Computed values

| Formula | Symmetry | System | Functional | Remark | Lowest optical phonon frequency at Γ (imaginary shown as negative) [cm^-1] |
|---|---|---|---|---|---|
| TaHfC2 | P2/m, no. 10 | - | MACE-MPA-0 (machine-learned potential) | - | 102.0 |
| TiZrBa2O6 | Amm2, no. 38 | +2% equibiaxial strain in (100) | rigid-ion Morse (force field) | doubtful | 25.93 |
| LiAlBr4 | P-4m2 | - | PET-OMat-S+D3(BJ) (machine-learned potential) | - | 21.46 |
| TaCu | P4/mmm | - | PET-OMat-S (machine-learned potential) | - | 159.7 |
| VO2 (vanadium dioxide) | Fm-3m, no. 225 | - | DFT (PBEsol) | - | 99.01 |
| In2AlSb2As | P3m1 | - | r2SCAN meta-GGA | - | 34.50 |
| Zn3CdMg2O6 | R3, no. 146 | - | PET-OMat-S (machine-learned potential) | - | 78.14 |
| PtRu | P4/mmm, no. 123 | -1.6% equibiaxial strain in (001) | DFT (PBEsol) | - | 161.9 |
| Sn8AuCu | C222, no. 21 | - | DFT (PBEsol) | - | 33.39 |
| TiSiO4 (titanium orthosilicate) | Cmmm, no. 65 | in the unit cell of SnSiO4 | DFT (PBE) | - | -160.3 |
| CrLiAsCl | P3m1, no. 156 | - | PBEsol+U | - | 99.86 |
| Sn2CuAgNi4 | R-3m, no. 166 | - | PET-OMat-S (machine-learned potential) | - | 69.78 |